Simulation summary

aminated monoclinic HfO2(001), with 3.8 bridging NH2 and 3.8 bridging OH per nm², then modified (added HCl: 1.9 per nm²), recoil ejection of Cl from the surface, single recoil event of 6.975 eV, Cl knocked outward at 0° to the surface normal, starting 0.96 Å below the highest atom, 2 Cl-Hf bonds to the substrate, 1.06 nm² supercell at 0 K
functional: r²SCAN molecular dynamics
magnetic moment within the Cl's atomic spheres (at 8.68 fs): 0.00 μB
magnetic moment within the Cl's atomic spheres (at 17.68 fs): 0.00 μB
magnetic moment within the Cl's atomic spheres (at 26.68 fs): 0.00 μB
magnetic moment within the Cl's atomic spheres (at 35.68 fs): 0.00 μB
magnetic moment within the Cl's atomic spheres (at 46.18 fs): 0.00 μB
magnetic moment within the Cl's atomic spheres (at 55.18 fs): 0.00 μB